r2SCAN meta-GGA predicts that near-interface oxygen vacancy in a-SiO2/a-InGaZnO4, structural model 2 (0.5 Å from interface 2 in a-InGaZnO4, coordinated by 2 In and 1 Si) (remark: one site in one model; a metastable level in HSE06; the glass itself may hold the carrier; the same calculation in HSE06 missed its lab check) has a transition level above valence band of amorphous InGaZnO4 (+1/0) of 1.12 eV.